Crystal; Symmetry; Case; Functional; Remark; Result; experiment
CuHg3AlO5; #164; -; r2SCAN+rVV10; -; "calculated density 9.30 g cm⁻³; energy relative to the most stable decomposition products 296 meV per atom; E_coh per atom 3.37 eV per atom; total DOS at the Fermi energy 0.31 per eV per atom"; -
Co2ClF3; P-1; -; r2SCAN+U+rVV10; -; formation energy -2.0 eV per atom; -
Mn2Co5Sn; #65; -; r²SCAN; -; "calculated density 8.66 g cm⁻³; energy relative to the most stable decomposition products 46 meV per atom; E_coh per atom 4.25 eV per atom; total DOS at the Fermi energy 0.22 per eV per atom"; -
MnAu6Zn; #12; -; r²SCAN; -; V/N 17 A^3/atom; -
BaRuI6; P-1; -; r²SCAN; -; V/N 45 A^3/atom; -
NdPd3H4; C2; -; r2SCAN+rVV10; 4f moments left out; net magnetization 0.0 μ_B/atom; -
RbCuPdF5; #74; -; r2SCAN+U; -; calculated energy gap 0.5 eV; -
SrGe2VO6; Pbcn; -; r2SCAN+U; -; net magnetization 0.0 μ_B/atom; -
SrTiSi4N7; #186; -; r²SCAN; -; net magnetization 0.1 μ_B/atom; -
Zr3B2P8O24F10; #2; -; r2SCAN+rVV10; -; formation energy -2.9 eV per atom; -
Mn7Fe16O32; P-1; -; r2SCAN+U; -; B0 161 GPa; -
ZnTe (zinc telluride); #148; start: HSE06; GW (G₀W₀@HSE06); -; calculated energy gap 3.2 eV; ZnTe (cubic, F-43m): band gap = 2.26 eV (300 K)
Sr2Ti2RuN5; Immm; -; r²SCAN; -; B0 165 GPa; -
Mo3Os2SiC; Fd-3m; -; PBEsol; -; V/N 13 A^3/atom; -
CaBi2ZrS6; R-3m; -; r²SCAN; -; calculated minimum direct band gap 1.63 eV; -
Cs3Ge8Bi; #44; -; r2SCANh; -; V/N 40 A^3/atom; -
NiVTeS3; #2; -; r2SCAN+rVV10; -; "calculated density 4.99 g cm⁻³; energy relative to the most stable decomposition products 78 meV per atom; E_coh per atom 4.25 eV per atom; total DOS at the Fermi energy 0.24 per eV per atom"; -
In10SnS14; #6; -; r2SCAN+rVV10; -; "shear modulus μ 23 GPa; Young modulus 60 GPa"; -
Y9C; #193; -; r²SCAN; -; net magnetization 0.7 μ_B/atom; -
(11-21) Bi2Mg8Te5 surface; #156; -; r2SCAN+rVV10; -; surface formation energy 0.5 J/m²; -
Ti4Mn2SiC5; P63/mmc; -; r²SCAN; -; "shear modulus μ 139 GPa; Young modulus 346 GPa"; -
CaLa3Mg5; #164; -; r²SCAN; -; V/N 30 A^3/atom; -
MnBr2; P-3; -; r2SCANh; -; net magnetization 1.2 μ_B/atom; -
Co2RuGa4; #123; -; r²SCAN; -; "largest local moment 1.14 μB; saturation magnetic polarisation Js 0.05 T; spin polarization ratio at the Fermi energy (absolute value) 24 %; E(lowest non-FM order) − E(FM) -20.9 meV per magnetic atom"; -